We ran PBEsol on a (001) film of ordered Mg0.2Cd0.8O (thickness: approx. 9 Å) and found that its VBM depth below vacuum is 4.9 eV.
We ran vdW-DF3-opt2 on the (100) surface of Sr2Ca2SbBiO [I4mm] (9.5 Å film) and found that its VBM depth below vacuum is 3.0 eV.